With WC, we obtain for a (10$\bar{1}$0) slab of C$_2$NTaTi$_2$ (space group P$\bar{3}$m1, no. 164) (8.0 Å thick film) (remark: doubtful: it includes the strain energy of another functional's geometry) a surface energy per unit area of 3.83 J m⁻².
With GGA-PBEsol, we obtain for a (110) slab of InPd$_2$Zr (space group Fm$\bar{3}$m, no. 225) (4.6 Å thick film) a surface energy per unit area of 1.48 J m⁻².
With r²SCAN, we obtain for a (001) slab of Ir$_6$Ti$_5$V (space group Immm, no. 71) (12.1 Å thick film) a surface energy per unit area of 2.61 J m⁻².
Calculations on a (001) slab of GeSc$_3$Te$_2$ (space group Fddd, no. 70) (18.0 Å thick film) with HSE (remark: doubtful: it includes the strain energy of another functional's geometry) yield a surface energy per unit area of 1.39 J m⁻².
With HSE12s, we obtain for a (001) slab of FePt$_2$ (space group I4/mmm, no. 139) (17.0 Å thick film) (remark: doubtful: it includes the strain energy of another functional's geometry) a surface energy per unit area of 1.35 J m⁻².
Calculations on a (010) slab of O$_2$Te (space group Fdd2, no. 43) (7.9 Å thick film) with r2SCAN+D4 yield a surface energy per unit area of 0.61 J m⁻².
With HISS, we obtain for a (11$\bar{2}$0) slab of InKO$_2$ (space group P6$_3$/mmc, no. 194) (5.0 Å thick film) (remark: doubtful: it includes the strain energy of another functional's geometry) a surface energy per unit area of 0.97 J m⁻².
With HSE, we obtain for a (010) slab of MoO$_5$V (space group Cm, no. 8) (3.7 Å thick film) (remark: doubtful: it includes the strain energy of another functional's geometry) a surface energy per unit area of -0.18 J m⁻².
With HSE, we obtain for the (100) surface of HfNb3CN2 (space group Imm2) (11.0 Å film) (remark: doubtful: it includes the strain energy of another functional's geometry) a surface energy per unit area of 1.88 J m⁻².
Calculations on a (100) slab of Ge$_2$NiYZn (space group I$\bar{4}$m2, no. 119) (8.0 Å thick film) with BEEF-vdW (remark: doubtful: it includes the strain energy of another functional's geometry) yield a surface energy per unit area of 1.21 J m⁻².
With PET-OMat-S (machine-learned potential), we obtain for a (100) slab of Sc$_2$Zn (space group I4/mmm, no. 139) (8.1 Å thick film) a surface energy per unit area of 1.21 J m⁻².
With SevenNet-0 (machine-learned potential), we obtain for a (10$\bar{1}$0) slab of AgAl$_3$Ge$_2$La$_3$ (space group P$\bar{6}$2m, no. 189) (12.6 Å thick film) a surface energy per unit area of 0.79 J m⁻².
Calculations on a (001) slab of CuPd$_2$Pt (space group Cmcm, no. 63) (3.8 Å thick film) with r2SCAN+D3(BJ) yield a surface energy per unit area of 2.21 J m⁻².
Calculations on a (100) slab of stishovite (O$_2$Si) (space group P4$_2$/mnm, no. 136) (8.4 Å thick film) with MACE-MPA-0 (machine-learned potential) yield a surface energy per unit area of 0.98 J m⁻². Measurements on O2Si (phase not stated) find a mean surface energy of 0.3 J/m².
Calculations on a (100) slab of Au$_2$Cu$_4$Pt$_3$ (space group C2/m, no. 12) (8.0 Å thick film) with rev-vdW-DF2 (remark: doubtful: it includes the strain energy of another functional's geometry) yield a surface energy per unit area of 1.90 J m⁻².
With r2SCAN+SOC, we obtain for a (100) slab of Cu$_2$InSc$_2$ (space group P4/mbm, no. 127) (14.3 Å thick film) (remark: doubtful: it includes the strain energy of another functional's geometry) a surface energy per unit area of 1.58 J m⁻².
Calculations on a (010) slab of NbPTa$_2$ (space group Cmcm, no. 63) (9.6 Å thick film) with r²SCAN yield a surface energy per unit area of 2.71 J m⁻².
With r²SCAN, we obtain for the (10-10) surface of Ba2Pt4InSn (space group P-3m1) (12.0 Å film) a surface energy per unit area of 1.19 J m⁻².
With MACE-MPA-0 (machine-learned potential), we obtain for the (100) surface of YAgSe2 (space group P-421m) (9.9 Å film) a surface energy per unit area of 0.46 J m⁻².
With GGA-PBEsol, we obtain for a (100) slab of GePt$_2$SrZn (space group I$\bar{4}$m2, no. 119) (4.3 Å thick film) a surface energy per unit area of 1.08 J m⁻².
Calculations on a (110) slab of Ag$_2$LaY (space group Fm$\bar{3}$m, no. 225) (7.8 Å thick film) with r2SCAN+SOC (remark: doubtful: it includes the strain energy of another functional's geometry) yield a surface energy per unit area of 0.94 J m⁻².
Calculations on a (001) slab of CrRu$_2$ (space group C2/m, no. 12) (18.1 Å thick film) with GGA-PBEsol yield a surface energy per unit area of 3.42 J m⁻².
Calculations on a (110) slab of Al$_3$Co$_2$Zn (space group P4/mmm, no. 123) (6.1 Å thick film) with r²SCAN yield a surface energy per unit area of 1.60 J m⁻².
With SevenNet-l3i5 (machine-learned potential), we obtain for a (001) slab of As$_2$MgNi$_4$ (space group P4$_2$/mnm, no. 136) (3.7 Å thick film) a surface energy per unit area of 1.28 J m⁻².
Calculations on a (010) slab of Bi$_2$ClS$_4$Sc (space group C2/m, no. 12) (9.8 Å thick film) with SOGGA (remark: doubtful: it includes the strain energy of another functional's geometry) yield a surface energy per unit area of 0.67 J m⁻².
Calculations on a (100) slab of ordered Mg$_{0.4}$Cd$_{0.6}$Te (space group Imm2, no. 44) (4.6 Å thick film) with GGA-PBEsol yield a surface energy per unit area of 0.27 J m⁻².
With HSE, we obtain for a (10$\bar{1}$0) slab of Pt$_3$Sr$_2$Zn$_6$ (space group P$\bar{6}$2m, no. 189) (13.3 Å thick film) (remark: doubtful: it includes the strain energy of another functional's geometry) a surface energy per unit area of 0.90 J m⁻².
Calculations on a (101) slab of AgPdZr$_4$ (space group P4/mmm, no. 123) (12.6 Å thick film) with GGA-PBEsol yield a surface energy per unit area of 2.02 J m⁻².
Calculations on a (110) slab of Co$_2$NiRb$_2$S$_4$ (space group Fmmm, no. 69) (7.3 Å thick film) with r²SCAN yield a surface energy per unit area of 0.80 J m⁻².
Calculations on a (10$\bar{1}$0) slab of Ni$_5$Pd (space group P$\bar{6}$2m, no. 189) (11.3 Å thick film) with r²SCAN (remark: doubtful: it includes the strain energy of another functional's geometry) yield a surface energy per unit area of 2.22 J m⁻².
With MACE-MPA-0 (machine-learned potential), we obtain for a (10$\bar{1}$0) slab of CoRu$_3$ (space group P6$_3$/mmc, no. 194) (13.7 Å thick film) a surface energy per unit area of 2.60 J m⁻².
Calculations on a (11$\bar{2}$0) slab of CrN$_2$W (space group R3m, no. 160) (4.3 Å thick film) with GGA-PBEsol (remark: not the ground state) yield a surface energy per unit area of 2.27 J m⁻².